When GaAl2P3 (P3m1) (-3.6% biaxial strain in the (0001) plane) is calculated with GGA-PBEsol (remark: without LO-TO splitting), the highest zone-center phonon is 464 cm⁻¹.
We ran AM05 on Pd1 Pt3 Si2 (C222, No. 21) and found that its formation energy is -0.75 eV per atom.
In the lab, unstrained Ga0.5In0.5P (alloy, F-43m) shows a band gap of 1.9 eV (298 K, direct, random alloy (disordered Ga/In)). We ran HSE06 on CuAu-type InGaP₂ (uniaxial [001] strain of -0.5%) and found that its calculated smallest direct gap is 1.817 eV.
When Co2 Cu1 Nb1 (Fm3̄m, No. 225) is calculated with SCAN, the volume is 12.1 Å³ per atom.
In the lab, unstrained ZnO (wurtzite, P63mc) shows a band gap of 3.44 eV (direct, low temperature). We ran HSE06 on rock-salt ZnO (Fm-3m) (+3.6% shear strain between [110] and [001]) and found that its calculated smallest direct gap is 3.717 eV.
When Cs4BeBi2 (R-3m) is calculated with r²SCAN, the calculated band gap is 1.00 eV.
When Al1 O1 Sc2 (P6₃/mmc, No. 194) is calculated with N12, the density of states within about 0.2 eV of the Fermi level is 0.358 states/eV per atom.
When Ag2 Ge1 Mg1 S4 (I4̄2m, No. 121) is calculated with r2SCAN+D3(BJ), the volume is 22.0 Å³ per atom.
We ran PBEsol+DMFT on O3 Rb1 Ru1 (R3̄m, No. 166) and found that its largest lasting moment of a d shell in the paramagnet is 0.261 μB, its largest instantaneous moment of a d shell is 1.617 μB and its mass enhancement of the quasiparticles is 1.251.
We ran GGA-PBEsol on BeCdHg2Te4 (I-4) and found that its volume is 30.7 Å³ per atom.
When Ag1 Cu4 Li5 (Cmmm, No. 65) is calculated with r2SCAN+SOC (remark: doubtful: it includes the strain energy of another functional's geometry), the formation energy is -0.02 eV per atom.
When Ce1 O4 Sn1 (P4/mmm, No. 123) is calculated with rVV10+U+SOC, the volume is 12.9 Å³ per atom.
When SnCd3SSe3 (R3m) is calculated with GGA-PBEsol, the density is 6.681 g/cm³, the mean distance to the nearest neighbour is 2.797 Å, the lattice constant a is 3.997 Å, the lattice constant c is 39.07 Å and the mean distance from the Cd site to its 6 nearest neighbours is 2.793 Å.
We ran HSE06 on Ag1 S2 Sc1 (P3m1, No. 156) and found that its formation energy is -1.41 eV per atom.
When Ga1 S2 Sc1 Se1 Te1 Zn1 (P1, No. 1) is calculated with HSE06 (remark: doubtful: it includes the strain energy of another functional's geometry), the energy of mixing from ZnScGaSe3Te and ZnScGaS3Te in the P1 structure is -0.379 meV/atom.
When Na2 O6 S1 Si1 (R3, No. 146) is calculated with HSE06+BSE, the binding energy of the lowest direct exciton is 1.931 eV, the energy of the lowest bright exciton is 5.420 eV and the refractive index at 589 nm with excitons is 1.726.